Crystal, Symmetry, Case, Method, Remark, Result
BaC2, C2/c, "Y substituting for Ba, 1 in 8", PET-OMAD-S (machine-learned potential), -, substitution energy -1.15 eV
NiAs-type scandium monotelluride, -, "B_Te defect, B doping level: 12.5%", DFT-PBEsol, -, density of states within about 0.4 eV of the Fermi level 0.593 states/eV per atom
Co3 Fe4 Ni2 Pt1(010) surface, Amm2, thickness t = 3.6 Å, DFT-PBEsol, -, work function 4.84 eV
O2 S1 Sr1, Aea2, -, DFT (LDA), -, bulk modulus 70 GPa
Mg2Pb3S3Se2, R3m, "(11-20) surface, 8.1 Å film", rVV10, "doubtful: the cells may differ in a second way, such as a distortion that only some of them made, so their differences needn't come from the stated change", electron affinity 3.46 eV
B4 Re1 U1, Cmmm, -, PET-OMat-S (machine-learned potential), -, volume 10.3 Å³ per atom
Hf3ZrNb2V2N8, P1, -, MACE-MPA-0 (machine-learned potential), -, formation energy -1.40 eV per atom
MgLaAgIn, F-43m, "(110) surface, 5.1 Å film", DFT-r2SCAN, -, mean distance to the nearest neighbour 2.952 Å; distance between the film's outermost nuclei 3.033 Å; shortest distance between two atoms 2.874 Å